First-principles data

Bi2MnSbO8 (Cmmm)
functional: r2SCAN+U
quadrupole coupling size (Mn): 4.43 MHz
highest NQR line (Mn): 1.18 MHz
field gradient Vzz (Sb): -6.04 ×10²¹ V/m²
field gradient's asymmetry (Sb): 0.60
quadrupole coupling size (Sb): 79.2 MHz
highest NQR line (Sb): 22.4 MHz

monoclinic BaGdI4 (C2/c, No. 15)
functional: r2SCAN+rVV10
quadrupole coupling size (Gd): 493 MHz
highest NQR line (Gd): 247 MHz

rhombohedral F6IRb (R-3, No. 148)
functional: DFT-r2SCAN
quadrupole coupling size (I): 3.08 MHz
highest NQR line (I): 0.923 MHz
field gradient Vzz (F): 13.2 ×10²¹ V/m²
field gradient's asymmetry (F): 0.08

In2CrVO6 (R3)
functional: r2SCAN+U
quadrupole coupling size (V): 10.5 MHz
highest NQR line (V): 2.24 MHz